First-principles data

Compound, Symmetry, System, Method, Remark, Smallest-magnitude principal value of the ²⁹Si hyperfine tensor [MHz], ²⁹Si A-tensor principal component of second-largest magnitude [MHz], Largest-magnitude principal component of A(²⁹Si) [MHz]
diamond cubic silicon, -, "(S_Si + Va_Si) complex, charge +1, spin 1/2, about Cs symmetry, nucleus: Si with 4 Si at 2.35 to 2.36 Å, 5.89 Å from the atom with the most spin", HSE06 hybrid DFT, the isotropic part lacks core polarization, -9.37, -9.76, -15.0
β-Si3N4, P63/m, "Ti on Si's site next to interstitial H, charge 0, spin 1/2, about Cs symmetry, nucleus: Si with 4 N at 1.73 to 1.74 Å, 4.64 Å from the atom with the most spin", HSE06 hybrid DFT, the isotropic part lacks core polarization, -3.83, -3.95, -5.06
4H-SiC, P63mc, "vacancy of Si next to interstitial H, 4H polytype, charge -2, spin 1/2, on the quasi-cubic site of Si, about C1 symmetry, nucleus: Si with 4 C at 1.84 to 1.90 Å, 1.84 Å from the atom with the most spin", HSE06 hybrid DFT, the isotropic part lacks core polarization, 28.9, 31.2, 33.7
alpha-quartz silica, -, "(F_O + Va_Si) complex, charge -2, spin 1/2, about C1 symmetry, nucleus: Si with 4 O at 1.60 to 1.65 Å, 1.6 Å from the atom with the most spin", HSE06 hybrid DFT, "HSE06, which gave the structure, may spread the hole too far; the isotropic part lacks core polarization", 30.7, 34.4, 37.2